Calculated properties

Compound & Space group & Case & Method & Result \\
\hline
rock-salt ScS & Fm-3m & - & PET-OMat, on slabs that it relaxed and DFT didn't & weighted surface energy of the Wulff shape (slabs relaxed by MLIP only) 0.38 J m⁻²; Wulff area fraction of the predominant crystal form, from slabs optimized solely with a machine-learned interatomic potential 100 %; Wulff shape flatness (slabs relaxed with an MLIP only) 1; elongation of the equilibrium crystal shape from slabs relaxed only with a machine-learning interatomic potential 1; Wulff shape sphericity from slabs relaxed only with a machine-learned potential 0.81 \\
GdBC & P-6m2 & face: (0 0 1) & PET-OMat, on slabs that it relaxed and DFT didn't & weighted surface energy of the Wulff shape (slabs relaxed by MLIP only) 0.68 J m⁻²; Wulff area fraction of the predominant crystal form, from slabs optimized solely with a machine-learned interatomic potential 56 %; Wulff shape flatness (slabs relaxed with an MLIP only) 1; elongation of the equilibrium crystal shape from slabs relaxed only with a machine-learning interatomic potential 1.87; Wulff shape sphericity from slabs relaxed only with a machine-learned potential 0.89; Wulff-shape A_{001}/A_total (MLFF-only slab relaxation) 12 % \\
tetragonal Nb4N5 & I4/m & - & PET-OMat, on slabs that it relaxed and DFT didn't & weighted surface energy of the Wulff shape (slabs relaxed by MLIP only) 1.14 J m⁻²; Wulff area fraction of the predominant crystal form, from slabs optimized solely with a machine-learned interatomic potential 56 %; Wulff shape flatness (slabs relaxed with an MLIP only) 1.04; elongation of the equilibrium crystal shape from slabs relaxed only with a machine-learning interatomic potential 1; Wulff shape sphericity from slabs relaxed only with a machine-learned potential 0.84 \\
CaZnOS & P63mc & - & PET-OMat, on slabs that it relaxed and DFT didn't & weighted surface energy of the Wulff shape (slabs relaxed by MLIP only) 0.68 J m⁻²; Wulff area fraction of the predominant crystal form, from slabs optimized solely with a machine-learned interatomic potential 58 %; Wulff shape flatness (slabs relaxed with an MLIP only) 1; elongation of the equilibrium crystal shape from slabs relaxed only with a machine-learning interatomic potential 2.27; Wulff shape sphericity from slabs relaxed only with a machine-learned potential 0.86 \\
NiBe3Al2 & R-3m & face: (0 0 1) & PET-OMat, on slabs that it relaxed and DFT didn't & weighted surface energy of the Wulff shape (slabs relaxed by MLIP only) 1.67 J m⁻²; Wulff area fraction of the predominant crystal form, from slabs optimized solely with a machine-learned interatomic potential 28 %; Wulff shape flatness (slabs relaxed with an MLIP only) 1; elongation of the equilibrium crystal shape from slabs relaxed only with a machine-learning interatomic potential 1; Wulff shape sphericity from slabs relaxed only with a machine-learned potential 0.97; Wulff-shape A_{001}/A_total (MLFF-only slab relaxation) 9 % \\
trigonal KBiCo2O6 & P312 & - & PET-OMat, on slabs that it relaxed and DFT didn't & weighted surface energy of the Wulff shape (slabs relaxed by MLIP only) 0.52 J m⁻²; Wulff area fraction of the predominant crystal form, from slabs optimized solely with a machine-learned interatomic potential 35 %; Wulff shape flatness (slabs relaxed with an MLIP only) 1.9; elongation of the equilibrium crystal shape from slabs relaxed only with a machine-learning interatomic potential 1; Wulff shape sphericity from slabs relaxed only with a machine-learned potential 0.88 \\